DFT (r2SCAN) predicts that CaAl2Si2 (P-3m1) has a density of 2.38 g/cm³, an energy above competing phases of -68 meV/atom, a cohesive energy of 4.08 eV/atom and a states at Fermi level of 0.09 per eV per atom.

DFT (r2SCAN) gives the titanium aluminum hydride Ti3AlH (Pm-3m, #221) a density of 4.23 g/cm³, an energy above competing phases of -15 meV/atom and a states at Fermi level of 0.80 per eV per atom.